First-principles data

Task: estimate the GGA-PBEsol result for the (100) face of AlRu2La2 in Immm (thickness t = 8.0 Å).
Answer: surface energy σ 1.2 J m-2

Q: What does MACE-MPA-0 (machine-learned potential) give for the (10-10) face of SnCdCl6 in R-3 (thickness t = 9.0 Å)?
A: The surface energy σ is 0.0 J m-2.

Q: What does r²SCAN give for the (10-10) face of NiCoGe in P-62m (thickness t = 5.7 Å)?
A: The surface energy σ is 1.6 J m-2.

Q: What does r²SCAN give for the (10-11) face of PdPt2Sr6 in P-31m (thickness t = 14.1 Å)?
A: The surface energy σ is 0.6 J m-2.

Q: What does r²SCAN+rVV10 give for the (110) face of RuOsP4 in P2/m (thickness t = 12.6 Å) (remark: doubtful: it includes the strain energy of another functional's geometry)?
A: The surface energy σ is 2.0 J m-2.

Task: estimate the r²SCAN+rVV10 result for the (11-20) face of Co4Ir3 in R-3m (thickness t = 6.6 Å).
Answer: surface energy σ 3.0 J m-2

Task: estimate the GGA-PBEsol result for the (110) surface of La4Ag3Cu in P4/mmm (10.5 Å film).
Answer: surface energy σ 0.8 J m-2

Q: What does r²SCAN give for the (010) surface of Mg5Rh6Si in Cmmm (12.9 Å film)?
A: The surface energy σ is 1.6 J m-2.

Task: estimate the PET-OMat-S (machine-learned potential) result for the (100) face of Mg2BaAs2 in I4/mmm (thickness t = 12.9 Å).
Answer: surface energy σ 0.8 J m-2

Q: What does GGA-PBEsol give for the (10-10) surface of Y2SiSe in R-3m (3.5 Å film)?
A: The surface energy σ is 1.4 J m-2.

Q: What does DFT-LDA give for the (010) face of Au3YCa2 in Cmmm (thickness t = 15.2 Å)?
A: The surface energy σ is 1.0 J m-2.

Q: What does GGA-PBEsol give for the (001) face of Sn4Au2Ni in C2/m (thickness t = 5.8 Å)?
A: The surface energy σ is 0.9 J m-2.

Task: estimate the GGA-PBEsol result for the (010) face of Al2CuNi2Ti in Amm2 (thickness t = 4.2 Å).
Answer: surface energy σ 1.7 J m-2

Q: What does vdW-DF3-opt1 give for the (100) face of MgCa2Se3 in Immm (thickness t = 8.1 Å) (remark: doubtful: it includes the strain energy of another functional's geometry)?
A: The surface energy σ is 0.9 J m-2.

Q: What does optPBE-vdW give for the (100) face of Sn2Zn2La3 in Immm (thickness t = 8.9 Å) (remark: doubtful: it includes the strain energy of another functional's geometry)?
A: The surface energy σ is 1.1 J m-2.

Task: estimate the WC result for the (110) surface of IrGe2 in Fm-3m (16.7 Å film) (remark: doubtful: it includes the strain energy of another functional's geometry).
Answer: surface energy σ 1.2 J m-2

Task: estimate the MACE-MPA-0 (machine-learned potential) result for the (100) surface of ScZrTi2P2 in I4mm (7.3 Å film).
Answer: surface energy σ 1.8 J m-2

Q: What does r²SCAN+D3(BJ) give for the (100) face of Sn2InMg7 in I4/mmm (thickness t = 7.2 Å)?
A: The surface energy σ is 0.8 J m-2.

Task: estimate the r²SCAN+SOC result for the (311) face of In2Au in Fm-3m (thickness t = 11.8 Å).
Answer: surface energy σ 0.9 J m-2

Q: What does GGA-PBEsol give for the (010) face of InAgSeTe in Cc (thickness t = 13.3 Å)?
A: The surface energy σ is 0.3 J m-2.

Q: What does SevenNet-l3i5 (machine-learned potential) give for the (010) surface of Li3OsO4 in C2/m (5.8 Å film) (remark: not the ground state)?
A: The surface energy σ is 1.1 J m-2.

Task: estimate the GGA-PBEsol result for the (110) face of Pd4Pt in I4/m (thickness t = 4.3 Å).
Answer: surface energy σ 2.1 J m-2

Task: estimate the HSE result for the (010) face of Rh3Ir2 in P21/m (thickness t = 5.7 Å) (remark: doubtful: it includes the strain energy of another functional's geometry).
Answer: surface energy σ 3.0 J m-2

Task: estimate the r²SCAN+SOC result for the (11-20) surface of TiMoC in R3m (9.1 Å film).
Answer: surface energy σ 3.2 J m-2

Task: estimate the HISS result for the (110) face of Hg2CuTi-type GaCoMn2 (thickness t = 6.0 Å) (remark: doubtful: it includes the strain energy of another functional's geometry).
Answer: surface energy σ 1.0 J m-2

Q: What does r²SCAN give for the (101) face of Fe2SrP2 in I4/mmm (thickness t = 3.6 Å) (remark: doubtful: it includes the strain energy of another functional's geometry)?
A: The surface energy σ is 1.1 J m-2.

Q: What does CHGNet 0.3.0 (machine-learned potential) give for the (100) face of CoMn in Pmma (thickness t = 11.6 Å)?
A: The surface energy σ is 1.3 J m-2.

Task: estimate the HSE result for the (11-20) face of K6O2Se in P-31m (thickness t = 3.4 Å).
Answer: surface energy σ 0.2 J m-2

Q: What does r²SCAN give for the (11-20) face of MoZnN2 in P63/mmc (thickness t = 5.8 Å)?
A: The surface energy σ is 2.7 J m-2.

Task: estimate the GGA-PBEsol result for the (11-20) face of Au4LaBa in P6/mmm (thickness t = 7.1 Å).
Answer: surface energy σ 0.9 J m-2

Task: estimate the GGA-PBEsol result for the (11-20) face of NiCoRu2 in R-3m (thickness t = 6.5 Å).
Answer: surface energy σ 2.9 J m-2

Task: estimate the PET-OMat-S (machine-learned potential) result for the (101) face of U3Si in I4/mcm (thickness t = 9.7 Å).
Answer: surface energy σ 1.6 J m-2